Calculated properties

- zinc-blende BP (space group F-43m), Zr on B's site, charge +1, Zr relaxed off the site: PBEsol (partly with r2SCAN force constants) + T-matrix (remark: not checked against measurements; from a small supercell, whose images affect the defect strongly) lowest resonance frequency in phonon scattering from the phase shifts, including broad resonances 3.9 THz
- H diffusion in Mo (bulk): r2SCAN+rVV10 (remark: the same calculation in r2SCAN missed its lab check) energy penalty for substitutional occupancy by H relative to its most stable state there 2.14 eV, energy of H in the interstitial position above its ground-state configuration there 0.00 eV
- an interstitial N2 molecule in amorphous In-Ga oxide (In:Ga = 1:5): DD-PBE0 (remark: a learned potential made the glass; not checked against measurements; a lower hop is often missed; one hop doesn't show how mobile it is) σ(min. single-hop Ea) over void-adjacent sites (N2 migration, q = 0) 0.78 eV
- amorphous oxide of In and Zn in the atomic ratio 1:5, O atom (bonded to 1 In and 3 Zn; 1.66 Å from the defect) at interstitial H (charge -1; as a hydroxyl; nearest metals Zn at 2.4 Å, Zn at 2.4 Å, Zn at 2.7 Å, Zn at 2.7 Å and Zn at 3.0 Å): r2SCAN meta-GGA (remark: not checked against measurements; a learned potential made the glass; it may ionize in a larger cell; metals trap two of the electrons, and in HSE06 such forms are almost never as stable as charge +1; includes a lasting rearrangement of the glass; without the cell's charged background, about 0.2 eV higher per unit of positive charge; with the core hole its sign may differ) initial-state contribution to the O 1s binding energy shift from the average over O atoms in the defect-free film -0.04 eV, defect-induced initial-state shift in the O 1s binding energy of the same atom 0.00 eV